Simulation summary

A neutral La vacancy (next to 10 Pt and 8 Zn) in La2Pt5Zn5 in Pmmm (24-atom cell) was studied in HSE, where its mean density of states in a window of roughly ±0.4 eV centred on EF equals 0.335 states/eV per atom.

Within r²SCAN, Si6CGe5 in Pm is found to have a mean density of states in a window of roughly ±0.4 eV centred on EF of 0.060 states/eV per atom.

MgCu4P2 in P42/mnm was studied in GGA-PBEsol, where its mean density of states in a window of roughly ±0.4 eV centred on EF equals 0.172 states/eV per atom, its Hill shear modulus equals 48.68 GPa, its Hill-averaged Young's modulus equals 129.2 GPa, its elastic constant C11 equals 195.7 GPa, its elastic constant C12 equals 78.39 GPa and its elastic constant C13 equals 96.15 GPa.

Ti2Hf2MoC5 in R-3m was studied in HISS, where its mean density of states in a window of roughly ±0.4 eV centred on EF equals 0.154 states/eV per atom.

Cu2HgGeS2Te2 in Fmm2 was studied in r2SCAN-L (remark: doubtful: the average over energy may be far from the value at the Fermi level itself, and can even change the other way), where its mean density of states in a window of roughly ±0.4 eV centred on EF equals 0.182 states/eV per atom.

Within HSE, SrRhZnIn in R3m is found to have a mean density of states in a window of roughly ±0.4 eV centred on EF of 0.446 states/eV per atom.

The Li_Cu defect in Cu3Au-type PdCu3 (4.17% Li substitution) was studied in GGA-PBEsol, where its mean density of states in a window of roughly ±0.4 eV centred on EF equals 0.389 states/eV per atom.

The Au_Pt defect in Mg2PtPd in Cmmm (12.5% Au substitution) was studied in GGA-PBEsol, where its mean density of states in a window of roughly ±0.4 eV centred on EF equals 0.258 states/eV per atom.

Se substituting for S (site 1 of 2) in BaTi4S8 in R-3m (3.12% Se) was studied in HSE, where its mean density of states in a window of roughly ±0.4 eV centred on EF equals 0.369 states/eV per atom.

Within LDA, the Pb_Pt defect in fluorite-type PtSn2 (1 out of 8) (remark: doubtful) is found to have a mean density of states in a window of roughly ±0.4 eV centred on EF of 0.516 states/eV per atom.

The Ge_Si defect (site 1 of 3) in NbTi5Si6 in Immm (1 out of 12) was studied in SOGGA, where its mean density of states in a window of roughly ±0.4 eV centred on EF equals 0.616 states/eV per atom.

Mo substituting for W in W2C in Pbcn (1 in 16) was studied in HISS, where its mean density of states in a window of roughly ±0.4 eV centred on EF equals 0.380 states/eV per atom.